Calculations on a Zn atom (bonded to 4 O; 2.50 Å from the defect) at interstitial H (charge +1; as a hydroxyl; nearest metals Ga at 2.3 Å, Ga at 2.3 Å, Zn at 2.5 Å, In at 2.9 Å and In at 3.0 Å) in reduced-density amorphous InGaZnO4 (ρ = 5.53 g cm⁻³) with DFT (r2SCAN) (remark: such values missed their lab check; a learned potential made the glass; includes a lasting rearrangement of the glass) yield a ⁶⁷Zn quadrupolar coupling constant C_Q of 14.9 MHz and a η_Q of 0.26.